4-atom Ni cluster on single-layer hexagonal BN, no chemical reaction with the support / r²SCAN+rVV10 (remark: this method missed its lab check) / energy of the heaped or upright form less the flat-lying form: -1.07 eV
Ru_5 cluster on the clean α-Al2O3(0001) surface, no chemical reaction with the support / r²SCAN+rVV10 (remark: this method missed its lab check; the flat form isn't level) / energy of the heaped or upright form less the flat-lying form: 0.25 eV
adsorbed antimony cluster of 6 atoms on single-layer WSe2, no chemical reaction with the support / DFT (PBEsol) (remark: the same calculation in r2SCAN+rVV10 missed its lab check; the flat form isn't level) / energy of the heaped or upright form less the flat-lying form: -1.87 eV
Ir_4/β-Si3N4(10-10) with surface NH2 and NH densities of 4.5 and 4.5 nm⁻², respectively, no chemical reaction with the support / r²SCAN+rVV10 (remark: this method missed its lab check; may include a change of the surface itself; an atom lies within the surface; a lower flat form between the capping groups may have been missed; rests on an intact structure that is metastable against reacting with the surface) / energy of the heaped or upright form less the flat-lying form: 0.04 eV
adsorbed aluminum cluster of 5 atoms on single-layer MoS2, no chemical reaction with the support / r²SCAN+rVV10 (remark: this method missed its lab check; a larger cell may hold a lower, longer shape) / energy of the heaped or upright form less the flat-lying form: 0.10 eV
6-atom Ti cluster on TiN(111) terminated by a complete O layer at the positions of the next N layer, no chemical reaction with the support / RPBE (remark: the same calculation in r2SCAN+rVV10 missed its lab check; its magnetic state differs between methods; an idealized termination) / energy of the heaped or upright form less the flat-lying form: 0.00 eV
adsorbed ruthenium cluster of 3 atoms on clean AlN(10-10), no chemical reaction with the support / r²SCAN+rVV10 (remark: this method missed its lab check; the flat form isn't level) / energy of the heaped or upright form less the flat-lying form: 0.62 eV
2-atom Ag cluster on Ru(0001), with a full layer of H in fcc hollows, no chemical reaction with the support / RPBE (remark: the same calculation in r2SCAN+rVV10 missed its lab check) / energy of the heaped or upright form less the flat-lying form: 0.27 eV
a 4-atom Zn cluster on Si(111), with one H on each top Si atom, unreacted with the surface / HSE06+D3(BJ)//r²SCAN+rVV10 (remark: the same calculation in r2SCAN+rVV10 missed its lab check) / energy of the heaped or upright form less the flat-lying form: -0.07 eV
Au_5 on bare wz-ZnO(10-10), no chemical reaction with the support / r²SCAN+rVV10 (remark: this method missed its lab check; a larger cell may hold a lower, longer shape) / energy of the heaped or upright form less the flat-lying form: 0.10 eV
adsorbed Cu cluster of size n = 4 on W(110), no chemical reaction with the support / RPBE (remark: the same calculation in r2SCAN+rVV10 missed its lab check) / energy of the heaped or upright form less the flat-lying form: 1.04 eV
adsorbed copper cluster of 4 atoms on clean TaC(100), no chemical reaction with the support / DFT (PBEsol) (remark: the same calculation in r2SCAN+rVV10 missed its lab check) / energy of the heaped or upright form less the flat-lying form: 0.69 eV
cluster of 4 copper atoms on the molybdenum (110) surface with half a monolayer of oxygen ordered (2×1) in threefold hollow sites, no chemical reaction with the support / RPBE (remark: the same calculation in r2SCAN+rVV10 missed its lab check; a larger cell may hold a lower, longer shape) / energy of the heaped or upright form less the flat-lying form: 0.21 eV
cluster of 4 titanium atoms on an octahedrally coordinated (1T) HfS2 monolayer, no chemical reaction with the support / HSE06+D3(BJ)//r²SCAN+rVV10 (remark: the same calculation in r2SCAN+rVV10 missed its lab check) / energy of the heaped or upright form less the flat-lying form: 0.18 eV
cluster of 2 cobalt atoms on an octahedrally coordinated (1T) PtSe2 monolayer, no chemical reaction with the support / DFT (PBEsol) (remark: the same calculation in r2SCAN+rVV10 missed its lab check; rests on an intact structure that is metastable against reacting with the surface) / energy of the heaped or upright form less the flat-lying form: 0.76 eV
Mo_n cluster (n = 3) on silylated α-cristobalite SiO2(101) (OSiMe3 coverage 2.4 nm⁻², OH coverage 2.4 nm⁻²), no chemical reaction with the support / r²SCAN+rVV10 (remark: this method missed its lab check; may include a change of the surface itself; an atom lies within the surface; rests on an intact structure that is metastable against reacting with the surface; the flat form isn't level) / energy of the heaped or upright form less the flat-lying form: -0.54 eV
adsorbed Ti cluster of size n = 4 on Ir(111), no chemical reaction with the support / r²SCAN+rVV10 (remark: this method missed its lab check) / energy of the heaped or upright form less the flat-lying form: 3.13 eV
Co_5 cluster on bare TaN(100) with a distorted cubic structure of the substrate, no chemical reaction with the support / RPBE (remark: the same calculation in r2SCAN+rVV10 missed its lab check; a soft, vacancy-free slab, unlike the real crystal; the flat form isn't level) / energy of the heaped or upright form less the flat-lying form: -0.23 eV
adsorbed titanium cluster of 6 atoms on clean GaN(10-10), no chemical reaction with the support / DFT (PBEsol) (remark: the same calculation in r2SCAN+rVV10 missed its lab check; a larger cell may hold a lower, longer shape; rests on an intact structure that is metastable against reacting with the surface) / energy of the heaped or upright form less the flat-lying form: -0.90 eV
adsorbed tungsten cluster of 6 atoms on single-layer WS2, no chemical reaction with the support / DFT (PBEsol) (remark: the same calculation in r2SCAN+rVV10 missed its lab check) / energy of the heaped or upright form less the flat-lying form: -3.57 eV
6-atom Mo cluster on hydroxylated monoclinic HfO2(-111), with 2.3 terminal OH and 2.3 bridging OH per nm², no chemical reaction with the support / r²SCAN+rVV10 (remark: this method missed its lab check; rests on an intact structure that is metastable against reacting with the surface; the flat form isn't level) / energy of the heaped or upright form less the flat-lying form: -2.24 eV
adsorbed Pt cluster of size n = 2 on Co(0001), no chemical reaction with the support / r²SCAN+rVV10 (remark: this method missed its lab check) / energy of the heaped or upright form less the flat-lying form: 3.15 eV
Cu_6 cluster on the bare buckled-dimer Ge(100) surface in its p(2×2) cell, no chemical reaction with the support / r²SCAN+rVV10 (remark: this method missed its lab check; an atom lies within the surface) / energy of the heaped or upright form less the flat-lying form: 0.10 eV
Sn_4 on β-Mo2N-structured tetragonal W2N(001), bare surface, no chemical reaction with the support / r²SCAN+rVV10 (remark: this method missed its lab check; the slab's magnetism may be an artefact; the surface is metastable, as it has a lower form) / energy of the heaped or upright form less the flat-lying form: 1.13 eV